DFT results

| crystal | system | theory | remark | E_f (q = 0) [eV] |
|---|---|---|---|---|
| one extra H2O molecule (intact or dissociated into two OH groups) in amorphous In-Ga-Zn-O (In:Ga:Zn = 2:1:3) | at a site beside a void where it rests at charge 0 as two hydroxyls, with O bonded to Zn at 1.97 Å, Zn at 2.08 Å, In at 2.26 Å, and O bonded to Ga at 1.84 Å, Zn at 2.04 Å, Fermi level at the conduction band minimum, against water vapour | HSE06 (relaxed in HSE06) | a learned potential made the glass; not checked against measurements, and a related check on crystals missed; without dispersion; one site in one model | -0.76 |